Computed values

Calculations on a kink in the [001]-oriented step on the (110) surface of cubic Mo (Im-3m, #229) (modeled as a stepped and kinked (10 5 -1) surface, not reconstructed, inter-kink distance = 7.8 Å, terrace width = 6.6 Å) with PBEsol (remark: the same calculation in r2SCAN+rVV10 missed its lab check; not converged with the slab's thickness or the k-mesh; negative in at least one functional, perhaps from numerical error or the kinks' interaction) yield an energy cost of forming a single kink of -6 meV.
Calculations on a kink in the [011]-oriented step on the (100) surface of cubic Ni (Fm-3m, #225) (modeled as a stepped and kinked (11 -2 1) surface, not reconstructed, inter-kink distance = 7.3 Å, terrace width = 9.0 Å) with RPBE on rescaled PBEsol geometries (remark: the same calculation in r2SCAN+rVV10 missed its lab check) yield an energy cost of forming a single kink of 149 meV, an inverse linear density of thermal kinks estimated at 25 °C with no kink–kink interaction of 41 nm, an inverse linear density of thermal kinks estimated at 200 °C with no kink–kink interaction of 5.0 nm and an inverse linear density of thermal kinks estimated at 400 °C with no kink–kink interaction of 1.8 nm.
Calculations on a kink in the [011]-oriented step on the (100) surface of cubic Ir (Fm-3m, #225) (modeled as a stepped and kinked (11 -2 1) surface, not reconstructed, inter-kink distance = 8.1 Å, terrace width = 9.9 Å) with PBEsol (remark: the same calculation in r2SCAN+rVV10 missed its lab check) yield an energy cost of forming a single kink of 297 meV, an inverse linear density of thermal kinks estimated at 25 °C with no kink–kink interaction of 14000 nm, an inverse linear density of thermal kinks estimated at 200 °C with no kink–kink interaction of 200 nm and an inverse linear density of thermal kinks estimated at 400 °C with no kink–kink interaction of 23 nm.
With r2SCAN+rVV10 on rescaled PBEsol geometries, we obtain for a kink in the close-packed type-B ledge, whose riser is a triangular microfacet, on the (111) surface of cubic Pt (Fm-3m, #225) (modeled as a stepped and kinked (17 19 9) surface, not reconstructed, inter-kink distance = 12.5 Å, terrace width = 8.0 Å) (remark: this method missed its lab check; not converged with the slab's thickness or the k-mesh) an energy cost of forming a single kink of 250 meV, an inverse linear density of thermal kinks estimated at 25 °C with no kink–kink interaction of 2300 nm, an inverse linear density of thermal kinks estimated at 200 °C with no kink–kink interaction of 64 nm and an inverse linear density of thermal kinks estimated at 400 °C with no kink–kink interaction of 11 nm.